Calculated properties

Q: What does one-shot HSE06 on r²SCAN+rVV10 orbitals and geometries give for a free-standing (101) film of 4 cation layers cut from polar orthorhombic (Pca21) HfO2 (polar axis c, with 1 × (OH⁻ added on the positive face and H⁺ added on the negative face) per 36 Å² cell) (remark: not checked against measurements; sensitive to the arrangement of H)?
A: The IE shift vs. bare film (from bulk Ev, avg. of both faces) is 0.02 eV.

Q: What does one-shot HSE06 on r²SCAN+rVV10 orbitals and geometries give for a free-standing (111) film of 10 cation layers cut from polar orthorhombic (Pca21) ZrO2 (polar axis c, with 1 × (OH⁻ added on the positive face and H⁺ added on the negative face) per 46 Å² cell) (remark: not checked against measurements; sensitive to the arrangement of H)?
A: The IE shift vs. bare film (from bulk Ev, avg. of both faces) is -0.76 eV.

Q: What does one-shot HSE06 on r²SCAN+rVV10 orbitals and geometries give for an unsupported (101) nanosheet comprising 5 cationic layers of t-Hf0.5Zr0.5O2 (P42/nmc) (3 H2O adsorbed on each side of the slab per 45 Å² cell, Hf and Zr on alternating planes, indexed to a 3.6 × 3.6 × 5.2 Å bulk cell) (remark: not checked against measurements; it may have no barrier to the lower form; sensitive to the arrangement of H; only metastable)?
A: The IE shift vs. bare film (from bulk Ev, avg. of both faces) is -1.28 eV.